Computed values

- rhombohedral Sc2InAlN4 (space group R3m), R3m order with 20% unlike pairs: PBE relative energy vs. the R-3m ordering with 40% heteroatomic pairs -11.78 meV per atom